DFT results

We ran GGA-PBE on a sheet of BiSbSeTe2 in P21/m (2 layers) and found that its ionization potential (IP) is 4.89 eV.
We ran HSE06@PBE on the (11-20) surface of InAlPSb in R3m (8.5 Å film) and found that its ionization potential (IP) is 5.39 eV.
We ran HSE06@PBE on the (001) face of aragonite-type SrCO3 (16.8-Å-thick slab) and found that its ionization potential (IP) is 5.88 eV.
When the (110) face of ordered Sn0.5Si0.5O2 in C222_1, #20 (15.8-Å-thick slab) is calculated with revPBE+D3(BJ), the ionization potential (IP) is 8.39 eV.
We ran r²SCAN on a sheet of GaS and found that its ionization potential (IP) is 6.55 eV.
When the (11-20) surface of Cu2InAlO4 in R-3m (7.7 Å film) is calculated with r²SCAN, the ionization potential (IP) is 4.48 eV.
We ran GGA-PBE on the (100) face of HfNbO4 in Pmmn, #59 (7.1-Å-thick slab) and found that its ionization potential (IP) is 3.21 eV.
We ran LDA on the (11-20) surface of Ga2Al3As5 in Cm (4.0 Å film) and found that its ionization potential (IP) is 5.56 eV.
We ran GGA-PBE on the (010) surface of GeZrO4 in P21/m (5.6 Å film) and found that its ionization potential (IP) is 6.95 eV.
When the (100) face of ordered Ge0.5Si0.5O2 in Cmmm, #65 (9.1-Å-thick slab) is calculated with GGA-PBEsol, the ionization potential (IP) is 7.80 eV.
We ran GGA-PBE on the (11-20) face of In3PAs2 in P3m1, #156 (6.4-Å-thick slab) and found that its ionization potential (IP) is 4.91 eV.
We ran GGA-PBEsol on a (0001)-oriented slab of SrCd2P2 (thickness ≈ 15 Å, indices referred to the ordered cell) and found that its ionization potential (IP) is 4.28 eV.